| formula | space group | case | theory | remark | hole mass (harmonic mean over directions) [m_e] |
|---|---|---|---|---|---|
| HfSnS4 | P3m1 | [1-100], [11-20] shear strain component = +2.25% | r2SCAN+D3(BJ) | doubtful | 0.419 |